{"compound": "Zr4InC2", "space_group": "R-3m", "method": "r²SCAN", "electrons per atom (filled shells, C 2p)": 3.3, "band centre from the Fermi level (filled shells, C 2p) [eV]": -3.24}
{"compound": "orthorhombic NiSnTe", "space_group": "Pmn21, orthorhombic", "method": "r²SCAN", "electrons per atom (filled shells, Ni 3d)": 8.9, "band centre from the Fermi level (filled shells, Ni 3d) [eV]": -2.32, "electrons per atom (filled shells, Sn 5s)": 1.6, "band centre from the Fermi level (filled shells, Sn 5s) [eV]": -7.20, "electrons per atom (filled shells, Sn 5p)": 2.5, "band centre from the Fermi level (filled shells, Sn 5p) [eV]": -3.24}
{"compound": "monoclinic FeCo6", "space_group": "C2/m, monoclinic", "method": "r²SCAN", "electrons per atom (filled shells, Fe 3d)": 6.7, "band centre from the Fermi level (filled shells, Fe 3d) [eV]": -3.31, "electrons per atom (filled shells, Co 3d)": 7.7, "band centre from the Fermi level (filled shells, Co 3d) [eV]": -3.23}
{"compound": "hexagonal BaAu4Sn6", "space_group": "P-6m2, hexagonal", "method": "r²SCAN", "electrons per atom (filled shells, Ba 5p)": 6.0, "band centre from the Fermi level (filled shells, Ba 5p) [eV]": -14.34, "electrons per atom (filled shells, Au 5d)": 9.6, "band centre from the Fermi level (filled shells, Au 5d) [eV]": -5.07, "electrons per atom (filled shells, Sn 5s)": 1.7, "band centre from the Fermi level (filled shells, Sn 5s) [eV]": -7.00}
{"compound": "Cr23C6-type Mo2Co21B6", "method": "r²SCAN", "electrons per atom (filled shells, Mo 4d)": 5.3, "band centre from the Fermi level (filled shells, Mo 4d) [eV]": -3.39, "electrons per atom (filled shells, Co 3d)": 7.8, "band centre from the Fermi level (filled shells, Co 3d) [eV]": -2.65, "electrons per atom (filled shells, B 2p)": 2.9, "band centre from the Fermi level (filled shells, B 2p) [eV]": -4.78}
{"compound": "orthorhombic Zr3Pd2Zn9", "space_group": "Immm, orthorhombic", "method": "r²SCAN", "electrons per atom (filled shells, Zr 4d)": 3.6, "band centre from the Fermi level (filled shells, Zr 4d) [eV]": -1.83, "electrons per atom (filled shells, Pd 4d)": 9.4, "band centre from the Fermi level (filled shells, Pd 4d) [eV]": -3.46, "electrons per atom (filled shells, Zn 3d)": 9.9, "band centre from the Fermi level (filled shells, Zn 3d) [eV]": -7.44}
{"compound": "C4H8BF4N5", "space_group": "P-1", "method": "r²SCAN+rVV10", "electrons per atom (filled shells, N 2p)": 3.9, "band centre from the valence band top (filled shells, N 2p) [eV]": -4.53, "electrons per atom (filled shells, F 2p)": 5.6, "band centre from the valence band top (filled shells, F 2p) [eV]": -4.00}
{"compound": "triclinic C14H6K2O18Tb2", "space_group": "P-1, triclinic", "method": "r²SCAN+rVV10", "electrons per atom (filled shells, K 3p)": 6.0, "band centre from the valence band top (filled shells, K 3p) [eV]": -11.23, "electrons per atom (filled shells, Tb 5d)": 1.2, "band centre from the valence band top (filled shells, Tb 5d) [eV]": -4.16, "electrons per atom (filled shells, H 1s)": 0.5, "band centre from the valence band top (filled shells, H 1s) [eV]": -6.25}
{"compound": "MgPd5Pt6", "space_group": "Immm", "method": "r²SCAN", "electrons per atom (filled shells, Pd 4d)": 9.3, "band centre from the Fermi level (filled shells, Pd 4d) [eV]": -2.79, "electrons per atom (filled shells, Pt 5d)": 9.0, "band centre from the Fermi level (filled shells, Pt 5d) [eV]": -3.09}
{"compound": "LaYCo2Sn2C", "space_group": "Cm", "method": "r²SCAN", "electrons per atom (filled shells, La 5d)": 2.2, "band centre from the Fermi level (filled shells, La 5d) [eV]": -2.54, "electrons per atom (filled shells, La 4f)": 0.2, "band centre from the Fermi level (filled shells, La 4f) [eV]": -1.81, "electrons per atom (filled shells, Y 4d)": 2.0, "band centre from the Fermi level (filled shells, Y 4d) [eV]": -2.47}
{"compound": "monoclinic Ag2Au2Ge", "space_group": "C2/m, monoclinic", "method": "r²SCAN", "electrons per atom (filled shells, Ge 4p)": 3.0, "band centre from the Fermi level (filled shells, Ge 4p) [eV]": -3.90}
{"compound": "cubic VAu7", "space_group": "Fm-3m, cubic", "method": "r²SCAN", "electrons per atom (filled shells, V 3d)": 3.8, "band centre from the Fermi level (filled shells, V 3d) [eV]": -1.30, "electrons per atom (filled shells, Au 5d)": 9.7, "band centre from the Fermi level (filled shells, Au 5d) [eV]": -4.46}